DFT results

- orthorhombic Hf0.5Zr0.5O2(100)/amorphous SiO2 stack, interstitial H (charge -1; 4.2 Å into the orthorhombic Hf0.5Zr0.5O2 from the interface; nearest its centre are H at 0.0 Å, Zr at 1.9 Å and Hf at 2.0 Å) in a stack: PBEsol on HSE06 geometries (remark: atoms' shifts narrowly missed their lab check; one small model of the interface; the alloy is an ordered stand-in) defect-induced initial-state ΔE_B(Zr 3d) for one atom at a distance of 1.9 Å from the defect center -0.32 eV, defect-induced initial-state ΔE_B(Hf 4f) for one atom at a distance of 2.0 Å from the defect center -0.17 eV, defect-induced initial-state ΔE_B(O 1s) for one atom at a distance of 2.1 Å from the defect center -0.10 eV, mean initial-state O 1s core-electron binding energy shift (ΔCEBE) induced by the defect on 2 atoms lying 2.2 Å from its centre -0.20 eV, initial-state O 1s core-level shift (CLS) in binding energy due to the defect for a single atom at 2.3 Å from its centre (lower in value of 2 inequivalent sites there) -0.09 eV, defect-induced ΔE_B(O 1s) (initial state, one atom 2.3 Å from the defect center, higher of 2 distinct values there) 0.17 eV
- gaseous Mn(iPr-amd)2, name: bis(N,N'-diisopropylacetamidinato)manganese: ωB97M-V//ωB97X-D3(BJ) (remark: spin-contaminated) N 2p character of the orbital vacated on vertical ionization 84 %, C 2p character of the orbital vacated on vertical ionization 6 %, rms radius of the orbital vacated by ionization without geometry relaxation 1.9 Å